First-principles data

formula & system & theory & remark & maximum Gibbs energy rise from the reactants or any minimum to a later transition state at 25 °C [kJ mol⁻¹] & log10 of the Eyring rate constant per bond (s⁻¹) at 25 °C and 1 M etchant \\
\hline
aqueous Si(SiH$_{3}$)$_{3}$–Cl + F⁻ reaction (Si–Cl scission, cluster model of Si after halogen etching) & 2 additional explicit water molecules, 1 M etchant, associative mechanism & ωB97M-V/C-PCM//B3LYP-D4 & this method missed its lab check; rough, as its top isn't a saddle & 28.5 & 7.8 \\